First-principles data

## gas-phase reaction Sn(GeH3)Cl3 → SnCl3 + GeH3
CCSD(T)//PBE0-D3(BJ) results
bond dissociation enthalpy at 298 K: 263.4 kJ/mol

## gas-phase reaction Mn(thd)2 → Mn(thd) + thd, thd: 2,2,6,6-tetramethyl-3,5-heptanedionato
ωB97M(2)//PBE0-D3(BJ) results
remark: not checked against measurements
bond dissociation enthalpy at 298 K: 448.9 kJ/mol

## the gas-phase reaction CuI2 → CuI + I
PBE0-D3(BJ) results
remark: spin-orbit coupling is treated only roughly
bond dissociation enthalpy at 298 K: 178.5 kJ/mol
reaction entropy at 298 K and 1 bar: 120 J/(mol K)

## gas-phase reaction TaCl4(NHiPr) → TaCl4 + NHiPr
PBE0-D3(BJ) results
remark: not checked against measurements
bond dissociation enthalpy at 298 K: 329.0 kJ/mol
reaction entropy at 298 K and 1 bar: 192 J/(mol K)

## gas-phase reaction YEtCl2 → YCl2 + Et
CCSD(T)//PBE0-D3(BJ) results
remark: not checked against measurements
bond dissociation enthalpy at 298 K: 274.4 kJ/mol

## the gas-phase reaction Sb(CF3)3 → Sb(CF3)2 + CF3
PBE0-D3(BJ) results
bond dissociation enthalpy at 298 K: 213.4 kJ/mol
reaction entropy at 298 K and 1 bar: 187 J/(mol K)

## the gas-phase reaction SiH2I2 → SiHI2 + H
CCSD(T)//PBE0-D3(BJ) results
bond dissociation enthalpy at 298 K: 364.1 kJ/mol

## gas-phase reaction Ni(CO)3(SMe2) → Ni(CO)2(SMe2) + CO
ωB97M-V//PBE0-D3(BJ) results
remark: this method missed its lab check; unsure, as CCSD(T) disagrees
bond dissociation enthalpy at 298 K: 93.1 kJ/mol
Gibbs energy of reaction at 298 K and 1 bar: 48 kJ/mol
Gibbs energy of reaction at 500 K and 1 bar: 16 kJ/mol
Gibbs energy of reaction at 700 K and 1 bar: -15 kJ/mol

## gas-phase reaction Mn(mmp)2 → Mn(mmp) + mmp, mmp: 1-methoxy-2-methyl-2-propoxo
ωB97M(2)//PBE0-D3(BJ) results
remark: not checked against measurements
bond dissociation enthalpy at 298 K: 422.4 kJ/mol

## gas-phase reaction PtCpMe3 → PtCpMe2 + Me
ωB97M(2)//PBE0-D3(BJ) results
remark: not checked against measurements
bond dissociation enthalpy at 298 K: 230.4 kJ/mol

## gas-phase reaction ZrCl3(NHiPr) → ZrCl3 + NHiPr
ωB97M(2)//PBE0-D3(BJ) results
remark: not checked against measurements
bond dissociation enthalpy at 298 K: 406.8 kJ/mol

## gas-phase reaction Pt(CO)3(NH3) → Pt(CO)3 + NH3
ωB97M(2)//PBE0-D3(BJ) results
remark: not checked against measurements
bond dissociation enthalpy at 298 K: 20.7 kJ/mol